Computed values

According to r²SCAN, V₂IrPd (Pmmn) has a formation energy from the elements of -0.4 eV/atom. According to r²SCAN, Hf₂Rh₂In (P4/mbm) has a hafnium 5d density of states at the Fermi energy per eV per hafnium atom of 0.64, a rhodium 4d density of states at the Fermi energy per eV per rhodium atom of 0.34, an indium 5s density of states at the Fermi energy per eV per indium atom of 0.040 and an indium 5p density of states at the Fermi energy per eV per indium atom of 0.44.